Compound	Symmetry	System	Method	Remark	Result
dried a-SiO2 with strained, exposed Si atoms and 1.4 free OH groups per nm²	-	C atom (bonded to 3 H and C; one of 4 alike) of intact adsorbed Si(OEt)4, coverage 0.69 per nm²	HSE06 ΔSCF on r2SCAN+rVV10 geometries	not checked against measurements; one small patch, and a learned potential made the glass; the surface is metastable, as it has a lower form; at best metastable, as a reacted form is lower	C 1s CLS referenced to C bonded to 3 H and C in the free Si(OEt)4 molecule 0.57 eV
a-Al2O3 with F coverage of 7.2 nm⁻²	-	C atom (bonded to H, 2 C and Co; one of 5 alike) of intact adsorbed CoCp(CO)2, coverage 0.90 per nm²	HSE06 ΔSCF on r2SCAN+rVV10 geometries	not checked against measurements; one small patch, and a learned potential made the glass; the surface is metastable, as it has a lower form; a bond of the surface opens	core-level C 1s binding-energy shift (relative to C bonded to H, 2 C and Co in gaseous CoCp(CO)2) 0.23 eV
Si3N4(0001) (β phase, NH2: 6.0 nm⁻², NH: 6.0 nm⁻²)	-	C atom (in a molecule with no bond to the surface; bonded to 3 H and O) of intact adsorbed Hf(MeCp)2Me(OMe), coverage 0.67 per nm²	HSE06 ΔSCF on r2SCAN+rVV10 geometries	not checked against measurements	core-level C 1s binding-energy shift (relative to C bonded to 3 H and O in gaseous Hf(MeCp)2Me(OMe)) -1.33 eV
bare monoclinic HfO2(001)	-	C atom (bonded to H and 3 F) of intact adsorbed CHF3, coverage 0.95 per nm²	HSE06 ΔSCF on r2SCAN+rVV10 geometries	not checked against measurements; the surface is metastable, as it has a lower form; a bond of the surface opens; less sure, as electrons probably drifted into a level that the hole pulls down	C 1s BE relative to that of C coordinated to H and 3 F in CHF3 vapor 0.15 eV
Ru(0001) with one fcc-bound H atom per top-layer Ru atom	-	C atom (in a molecule with no bond to the surface; bonded to H, 2 C and Hf; one of 5 alike) of intact adsorbed HfCp(NMe2)3, coverage 0.99 per nm²	RPBE ΔSCF on r2SCAN+rVV10 geometries	not checked against measurements; at best metastable, as a reacted form is lower; the hole is probably overscreened in this small cell; a charge-transfer final state, so the main line may lie higher	core-level C 1s binding-energy shift (relative to C bonded to H, 2 C and Hf in gaseous HfCp(NMe2)3, after adding the adsorbate-free surface's work function) -0.37 eV
buckled-dimer Si0.5Ge0.5(100)p(2×2) surface without adsorbates	-	C atom (in C4H10AlO; bonded to 3 H and C; one of 2 alike) of reacted AlMe2(OiPr) (split into C4H10AlO (on Ge and Si) and CH3 (on Si)), coverage 0.82 per nm²	HSE06 ΔSCF on r2SCAN+rVV10 geometries	not checked against measurements; one random arrangement of the alloy; other products may be lower	shift in carbon 1s binding energy from that of carbon bonded to 3 H and one C in gaseous dimethylaluminium isopropoxide 0.03 eV
hydroxylated anatase TiO2(001) slab with 4.7 terminally bound OH per nm² of surface	-	C atom (bonded to H, O and C, and to O of the surface) of intact adsorbed butanal, coverage 0.78 per nm²	PBEsol ΔSCF on r2SCAN+rVV10 geometries	not checked against measurements; the real surface's full reconstruction is left out; at best metastable, as a reacted form is lower; a bond of the surface opens	core-level C 1s binding-energy shift (relative to C bonded to H, O and C in gaseous butanal) -0.02 eV
C	Fd-3m	vacancy of C next to interstitial H, charge -3, atom: C with 1 H at 1.11 Å and 3 C at 1.51 Å, 1.1 Å from the defect	PBEsol ΔSCF on r2SCAN geometries	such values missed their lab check; one k-point can split like atoms by about 0.3 eV; it made C-H's shift too negative	C 1s core-level binding energy shift from the defect-free crystal -4.09 eV